Formula, Functional, Remark, Result
amorphous Zn70Si30 oxide, DFT-r2SCAN, a learned potential made the glass, dielectric constant κ (static) 9.97
"amorphous HfO2-Al2O3-SiO2 (24.2 mol% Al2O3 and 13.7 mol% SiO2, balance HfO2)", DFT-r2SCAN, a learned potential made the glass, dielectric constant κ (static) 13.6
amorphous Hf0.59La0.41OxNy (N/(N+O) = 0.45), r2SCAN with HSE06's shift, a learned potential made the glass, calculated Tauc gap 3.26 eV; refractive index (633 nm) 2.373
"amorphous HfO2-TiO2-Nb2O5-GeO2 (30.2 mol% TiO2, 5.2 mol% GeO2 and 4.2 mol% Nb2O5, balance HfO2)", r2SCAN with HSE06's shift, a learned potential made the glass, calculated Tauc gap 4.29 eV; refractive index (633 nm) 2.180
amorphous As30Ge11Te59, r2SCAN+rVV10, a learned potential made the glass, mass density (ρ) 5.329 g/cc; Young's modulus (Y) 19.0 GPa; mean number of nearest neighbours 2.57; mean bond length ⟨d⟩ 2.639 Å; energy of formation from the elements 0.0888 eV/atom
amorphous Al39Hf27Ti26Ge8 oxide, r2SCAN+rVV10, a learned potential made the glass, mass density (ρ) 5.479 g/cc; Young's modulus (Y) 142 GPa; average number of nearest neighbors per cation 5.44; mean bond length ⟨d⟩ 1.945 Å; energy of formation from the elements -3.26 eV/atom
Co12Fe68Hf20 glass, DFT-r2SCAN, a learned potential made the glass, mass density (ρ) 9.837 g/cc; mean number of nearest neighbours 12.6; mean bond length ⟨d⟩ 2.689 Å; energy of formation from the elements 0.0158 eV/atom
amorphous As31Se64Te5, r2SCAN with HSE06's shift, a learned potential made the glass, refractive index (1550 nm) 2.855
amorphous Ti87La13 oxide, r2SCAN with HSE06's shift, a learned potential made the glass, calculated Tauc gap 4.17 eV; refractive index (633 nm) 2.321
amorphous B0.46Si0.28H0.2N0.06 (density 1.614 g/cm³), DFT-r2SCAN, a learned potential made the glass, dielectric constant κ (static) 8.75
"amorphous HfO2-La2O3-Al2O3-Ta2O5 (22.6 mol% La2O3, 18.2 mol% Al2O3 and 5.1 mol% Ta2O5, balance HfO2)", r2SCAN with HSE06's shift, a learned potential made the glass, calculated Tauc gap 5.43 eV; refractive index (633 nm) 1.985
amorphous Ge29Sb34Se37, r2SCAN+rVV10, a learned potential made the glass, mass density (ρ) 5.299 g/cc; Young's modulus (Y) 30.1 GPa; mean number of nearest neighbours 2.97; mean bond length ⟨d⟩ 2.617 Å; energy of formation from the elements -0.0468 eV/atom
amorphous Si0.39Y0.39Ta0.22OxNy (N/(N+O) = 0.23), DFT-r2SCAN, a learned potential made the glass, form. energy -2.797 eV/atom
amorphous As28In12Se60, r2SCAN with HSE06's shift, a learned potential made the glass, refractive index (1550 nm) 2.945
amorphous Zn75W14Sn11 oxide, r2SCAN+rVV10, a learned potential made the glass, mass density (ρ) 6.315 g/cc; Young's modulus (Y) 95.5 GPa; average number of nearest neighbors per cation 4.73; mean bond length ⟨d⟩ 1.985 Å; energy of formation from the elements -1.77 eV/atom
amorphous Sb20Si37Te43, r2SCAN with HSE06's shift, "a learned potential made the glass; this method failed a lab check: Tauc gap, between like materials", calculated Tauc gap 0.857 eV
"amorphous HfO2-La2O3-SiO2-TiO2 (29.9 mol% SiO2, 14.9 mol% La2O3 and 13.8 mol% TiO2, balance HfO2)", r2SCAN+rVV10, a learned potential made the glass, mass density (ρ) 6.168 g/cc; Young's modulus (Y) 93.5 GPa; average number of nearest neighbors per cation 5.81; mean bond length ⟨d⟩ 2.129 Å; energy of formation from the elements -3.50 eV/atom
amorphous Sn0.53In0.36Zn0.11O1.71, r2SCAN+rVV10, a learned potential made the glass, mass density (ρ) 6.609 g/cc; Young's modulus (Y) 116 GPa; average number of nearest neighbors per cation 5.66; mean bond length ⟨d⟩ 2.096 Å; energy of formation from the elements -1.75 eV/atom
amorphous Si50B41Zr9 oxide, r2SCAN+rVV10, a learned potential made the glass, mass density (ρ) 2.344 g/cc; Young's modulus (Y) 42.5 GPa; average number of nearest neighbors per cation 3.70; mean bond length ⟨d⟩ 1.584 Å; energy of formation from the elements -2.85 eV/atom
amorphous Ge25Sb5Se70, r2SCAN+rVV10, a learned potential made the glass, mass density (ρ) 4.280 g/cc; Young's modulus (Y) 15.3 GPa; mean number of nearest neighbours 2.55; mean bond length ⟨d⟩ 2.408 Å; energy of formation from the elements -0.171 eV/atom
"amorphous Ta2O5-La2O3 (44 mol% La2O3, balance Ta2O5)", DFT-r2SCAN, a learned potential made the glass, dielectric constant κ (static) 20.5
amorphous As0.2Te0.8, r2SCAN with HSE06's shift, a learned potential made the glass, refractive index (1550 nm) 4.733
amorphous La0.5Sc0.5O1.5, DFT-r2SCAN, a learned potential made the glass, dielectric constant κ (static) 23.7
amorphous Si0.62Ge0.17Zr0.12Ti0.09O2, r2SCAN+rVV10, a learned potential made the glass, mass density (ρ) 2.790 g/cc; Young's modulus (Y) 51.4 GPa; average number of nearest neighbors per cation 4.16; mean bond length ⟨d⟩ 1.714 Å; energy of formation from the elements -2.85 eV/atom
amorphous Zn0.54Ga0.23In0.23O1.23, DFT-r2SCAN, a learned potential made the glass, dielectric constant κ (static) 12.8
"amorphous HfO2-Al2O3-ZrO2-Y2O3 (30.8 mol% ZrO2, 15.4 mol% Al2O3 and 3 mol% Y2O3, balance HfO2)", DFT-r2SCAN, a learned potential made the glass, dielectric constant κ (static) 16.6
amorphous Si50Na26B24 oxide, r2SCAN with HSE06's shift, a learned potential made the glass, calculated Tauc gap 6.40 eV; refractive index (633 nm) 1.478
amorphous As21Sb40Se30Si9, r2SCAN with HSE06's shift, a learned potential made the glass, refractive index (1550 nm) 4.229
amorphous B0.64Si0.36OxNy (N/(N+O) = 0.47), r2SCAN with HSE06's shift, a learned potential made the glass, calculated Tauc gap 4.73 eV; refractive index (633 nm) 1.653
"amorphous La2O3-HfO2-Ta2O5 (39.4 mol% La2O3 and 18.1 mol% Ta2O5, balance HfO2)", r2SCAN+rVV10, a learned potential made the glass, mass density (ρ) 7.362 g/cc; Young's modulus (Y) 99.7 GPa; average number of nearest neighbors per cation 6.54; mean bond length ⟨d⟩ 2.290 Å; energy of formation from the elements -3.61 eV/atom
amorphous Al2O3/Na2O-doped SiO2 (9.9 mol% Al2O3 and 7 mol% Na2O), r2SCAN+rVV10, a learned potential made the glass, mass density (ρ) 2.327 g/cc; Young's modulus (Y) 69.3 GPa; average number of nearest neighbors per cation 4.16; mean bond length ⟨d⟩ 1.766 Å; energy of formation from the elements -2.97 eV/atom
amorphous Zr47Ge30Ba23 oxide, DFT-r2SCAN, a learned potential made the glass, dielectric constant κ (static) 15.3